DFT results

## TaMoCuAl8 (Cm), neutral Cu-on-Al antisite (next to 7 Al, 3 Cu and 2 Mo), 33-atom cell, from the pure elements
PBEsol results
formation energy E_f: 0.43 eV

## Zn4Cd2S3Se3 (P3m1, #156), Zn(Se) (q = 0) defect (site 1 of 3), pure-element reservoirs, 48-atom supercell
PET-OMat-S (machine-learned potential) results
formation energy E_f: 3.80 eV

## Fe14ZnGe (Cmmm), neutral Fe vacancy (site 1 of 6), 32-atom cell, from the pure elements
PET-OMat-S (machine-learned potential) results
formation energy E_f: 2.05 eV

## CaO4Cl2, v(O) (q = 0) defect in a sheet, pure-element reservoirs, 28-atom supercell
optB88-vdW results
formation energy E_f: 0.28 eV

## Ti3Ta2Zr3Si8 (Pm, #6), v(Ta) (q = 0) defect (site 2 of 2), pure-element reservoirs, 32-atom supercell
HSE06 results
remark: doubtful: it includes the strain energy of another functional's geometry
formation energy E_f: 2.33 eV

## Sn2Ge7C3 (Cm, #8), v(Ge) (q = 0) defect (site 1 of 7), pure-element reservoirs, 48-atom supercell
BEEF-vdW results
remark: doubtful: it includes the strain energy of another functional's geometry
formation energy E_f: 1.13 eV

## InPd4Ca2Sb3 (P-4m2, #115), In(Sb) (q = 0) defect (4-fold site), pure-element reservoirs, 30-atom supercell
r2SCAN results
formation energy E_f: -0.05 eV

## Cd3SeTe2 (Cm, #8), v(Se) (q = 0) defect (site 2 of 2), pure-element reservoirs, 36-atom supercell
PET-OMat-S+D3(BJ) (machine-learned potential) results
formation energy E_f: 2.63 eV

## Ni2SrSb2 (P4/nmm, #129), v(Ni) (q = 0) defect (4-fold site), pure-element reservoirs, 30-atom supercell
r2SCAN results
formation energy E_f: 0.15 eV

## MoW3GeSi7 (Imm2, #44), W(Si) (q = 0) defect (site 1 of 5), pure-element reservoirs, 36-atom supercell
PBEsol results
formation energy E_f: 3.98 eV

## CoPTe (Pmn21, #31), v(P) (q = 0) defect, pure-element reservoirs, 24-atom supercell
HSE06 results
remark: doubtful: it includes the strain energy of another functional's geometry
formation energy E_f: 2.75 eV

## TiPt4Pd3Si8 (Pm), neutral Si-on-Pt antisite (site 4 of 4), 32-atom cell, from the pure elements
LAK results
remark: doubtful: it includes the strain energy of another functional's geometry
formation energy E_f: 3.15 eV

## BeCs2O2 (C2/m, #12), v(O) (q = 0) defect (next to 2 Be), pure-element reservoirs, 30-atom supercell
r2SCAN results
formation energy E_f: 6.08 eV

## WMoS2Te2 (P-6m2, #187), v(W) (q = 0) defect, pure-element reservoirs, 24-atom supercell
PET-OMat-S (machine-learned potential) results
remark: doubtful: it includes the strain energy of another functional's geometry
formation energy E_f: 5.21 eV

## SrAu10Zn2 (P-1), neutral Zn-on-Au antisite (site 2 of 6), 26-atom cell, from the pure elements
HSE06 results
remark: doubtful: it includes the strain energy of another functional's geometry
formation energy E_f: -0.56 eV

## YPt2Pd (P4/mmm), neutral Y vacancy, 32-atom cell, from the pure elements
PBEsol results
formation energy E_f: 5.84 eV

## TiTe (P4/nmm, #129), Ti(i) (q = 0) defect, 32-atom supercell, Te-rich conditions
LDA results
remark: doubtful: it includes the strain energy of another functional's geometry
formation energy E_f: 3.07 eV

## Nb9Ta7 (Pm-3m, #221), v(Ta) (q = 0) defect (site 3 of 3), 32-atom supercell, Nb-rich conditions
optB86b-vdW results
remark: doubtful: it includes the strain energy of another functional's geometry
formation energy E_f: 2.63 eV

## InAuPt6 (P4/mmm, #123), Pt(In) (q = 0) defect, pure-element reservoirs, 32-atom supercell
r2SCAN results
formation energy E_f: 1.52 eV

## BiScSb2Se6, v(Sb) (q = 0) defect (3-fold site) in a sheet, pure-element reservoirs, 20-atom supercell
r2SCAN+rVV10 results
remark: doubtful: it includes the strain energy of another functional's geometry
formation energy E_f: 2.53 eV

## Sc5CO5 (C2/m, #12), Sc(i) (q = 0) defect, pure-element reservoirs, 33-atom supercell
SevenNet-l3i5 (machine-learned potential) results
formation energy E_f: -0.55 eV

## CuSrNaF6 (P312, #149), Ar(i) (q = 0) defect, pure-element reservoirs, 27-atom supercell
r2SCAN+D4 results
formation energy E_f: 1.16 eV

## Ni2Pt3Ti5Ge5 (C2, #5), v(Ge) (q = 0) defect (site 3 of 3), pure-element reservoirs, 30-atom supercell
r2SCAN+rVV10 results
remark: doubtful: it includes the strain energy of another functional's geometry
formation energy E_f: 4.65 eV

## AlGa2InAs4 (I-4, #82), v(Ga) (q = 0) defect (site 1 of 2), pure-element reservoirs, 32-atom supercell
SevenNet-0 (machine-learned potential) results
formation energy E_f: 1.99 eV